First-principles data

Mo3Be2 intermetallic (space group P4/mbm)
functional: r²SCAN
ΔE_f: -0.19 eV/atom